DFT results

3C-SiC in F-43m, cubic, substitutional B on the C site next to substitutional N on the C site, 3C polytype, charge +1, spin 1/2, about Cs symmetry, nucleus: C with 4 Si at 1.89 to 1.90 Å, 3.07 Å from the atom with the most spin, mean of 2 alike; DD-PBE0 on HSE06 geometries; isotropic ¹³C hyperfine coupling constant: 15.2 MHz; dipolar ¹³C hyperfine coupling constant T (A∥ = a_iso + 2T): 8.77 MHz; net spin within the atom's Voronoi cell: 0.081 electrons
C in Fd-3m, Be on C's site next to N on C's site, charge +1, spin 1, about C3v symmetry, nucleus: C with 4 C at 1.54 to 1.55 Å, 2.43 Å from the atom with the most spin, mean of 6 alike; r2SCAN on HSE06 geometries (remark: in a test radical the isotropic part was over 25% off the all-electron value); isotropic ¹³C hyperfine coupling constant: 6.92 MHz; dipolar ¹³C hyperfine coupling constant T (A∥ = a_iso + 2T): 2.34 MHz